First-principles data

When Ti₂VO₆ (Pnnm) is calculated with hybrid DFT (HSE06), the theoretical band gap is 2.4 eV.
When a neutral vacancy on the Al sublattice (site 1 of 2) in MnCo₅Al₄ (P4/mmm) (40-atom supercell) is calculated with DFT (PBEsol), the DOS within ~0.4 eV of EF is 0.596 states/eV per atom, the spin polarization near the Fermi level is 33.75 %, the total spin magnetic moment of the cell is 15.29 μB and the largest atomic spin magnetic moment is 2.457 μB.